Calculated properties

HSE06 predicts that the Hf_Ta defect (site 1 of 2) in C2NbTaTi2 (#156) (25% Hf-doped) has an electronic density of states near the Fermi level (within about 0.4 eV) of 0.557 states/eV per atom.

N12 gives a 2D sheet of MoS4V an electronic density of states near the Fermi level (within about 0.4 eV) of 0.550 states/eV per atom.

r2SCAN+SOC gives Al6NbV (#123) an electronic density of states near the Fermi level (within about 0.4 eV) of 0.196 states/eV per atom.

BEEF-vdW gives Al8Cu4Zr (#71) an electronic density of states near the Fermi level (within about 0.4 eV) of 0.341 states/eV per atom.

HSE06 predicts that Cd substituting for Pd in Ba2SrPd (Immm) (11.1% Cd) has an electronic density of states near the Fermi level (within about 0.4 eV) of 0.734 states/eV per atom.

PBEsol gives the P_C defect (site 5 of 6) in C6Cr3NbTa2 (#156) (1 in every 24 substituted) an electronic density of states near the Fermi level (within about 0.4 eV) of 0.564 states/eV per atom, a spin polarisation near the Fermi level of 27.43 %, a net spin magnetization integrated over the cell of 14.65 Bohr magnetons and a largest single-site spin moment (m_max) of 1.476 Bohr magnetons.

r2SCAN+SOC gives the neutral Ag_Pt defect in AgAu4Pt (#36) (36-atom supercell) an electronic density of states near the Fermi level (within about 0.4 eV) of 0.333 states/eV per atom.

r2SCAN+SOC gives tetragonal C2Y an electronic density of states near the Fermi level (within about 0.4 eV) of 0.246 states/eV per atom.

PBEsol gives the neutral Cu_Mg defect (next to 12 Cu, 1 In and 3 Mg) in Cu8InMg3 (#8) (36-atom supercell) an electronic density of states near the Fermi level (within about 0.4 eV) of 0.385 states/eV per atom.

PBEsol gives the Cu_Ge defect in CoGa3Ge2Sc3 (#157) (1 in every 6 substituted) an electronic density of states near the Fermi level (within about 0.4 eV) of 0.361 states/eV per atom.

PBEsol gives Ni2Rh7 (#162) an electronic density of states near the Fermi level (within about 0.4 eV) of 1.587 states/eV per atom, a spin polarisation near the Fermi level of -0.96 % and a largest single-site spin moment (m_max) of 0.280 Bohr magnetons.

HSE06 predicts that Pd2Se2Y7 (#44) has an electronic density of states near the Fermi level (within about 0.4 eV) of 0.655 states/eV per atom.

r2SCAN predicts that the neutral v_V defect (site 1 of 2) in Sb2TiV5 (#115) (32-atom supercell) has an electronic density of states near the Fermi level (within about 0.4 eV) of 0.955 states/eV per atom.

LDA predicts that PdGa4Al (I4/mcm) (remark: doubtful) has an electronic density of states near the Fermi level (within about 0.4 eV) of 0.265 states/eV per atom.

HSE06 gives the neutral V_Sn defect (next to 4 S and 2 Te) in HfS2SnTe2 (#8) (36-atom supercell) (remark: doubtful: the average over energy may be far from the value at the Fermi level itself, and can even change the other way) an electronic density of states near the Fermi level (within about 0.4 eV) of 0.063 states/eV per atom.

r2SCAN predicts that a neutral Co-on-In antisite (next to 1 Co, 4 Hf, 5 In and 2 Zr) in Hf2Zr2Co2In5 (P2/m) (33-atom cell) (remark: doubtful: the cells may be in different spin or electronic states, so their differences needn't come from the stated change) has an electronic density of states near the Fermi level (within about 0.4 eV) of 0.519 states/eV per atom.